Compound	Space group	System	Theory	ΔE$_{sub}$ [eV]
C11b PdTi$_2$	-	In incorporated on the Ti sublattice ($\mathrm{In_{Ti}}$), 1/18 substitution	MACE-MPA-0 (machine-learned potential)	0.25
Al$_3$PSb$_2$	P3m1	Si incorporated on the P sublattice ($\mathrm{Si_{P}}$) (site 2 of 2), 1/8 substitution	PBEsol	1.53
ScLuS$_2$Br$_2$	-	Se incorporated on the Br sublattice ($\mathrm{Se_{Br}}$) (next to 2 Lu) in a sheet, 1/12 substitution	HSE06	2.40
MgCu2	P63/mmc	Ag substituting for Mg, 1 in 12	PBEsol	0.40